Crystal  Symmetry  System  Theory  Remark  IP [eV]
Pb₅SSe₃Te(010) surface  Cm  d_slab = 4.3 Å  HISS  -  5.3
Sn₂GeSi(010) surface  Pm  10.6 Å slab, dangling bonds saturated with H  HSE06  -  4.9
stannite copper cadmium germanium sulfide(100) surface  -  d_slab = 8.2 Å  HSE06  -  6.4
KTlSe₂(100) surface  I4/mcm  d_slab = 12.0 Å  HSE12s+SOC  -  6.1
ZrPt2S2Se4  Cm  sheet, 2 layers  optB88-vdW  doubtful  5.8
CaMgO₂ (calcium magnesium oxide)  -  slab model of the (010) surface, roughly 9 angstroms thick  PBEsol  -  4.4
RaSr₂F₆(100) surface  I4/mmm  d_slab = 4.2 Å  r2SCAN+rVV10  -  7.1
Sr₂CN₂F₂(11-20) surface  P-3m1  d_slab = 10.0 Å  GAM  -  3.8
In₃Ga₂AsSb₄(010) surface  Cm  d_slab = 4.4 Å  PBEsol  -  4.9
KVCl₆(110) surface  F-43m  d_slab = 13.6 Å  PBEsol  -  7.2
Cs2NaScH6  -  (110) film, about 9 Å thick  PBEsol  -  4.9
CsRbCaCl₄(100) surface  I4mm  d_slab = 13.3 Å  GAM  -  6.1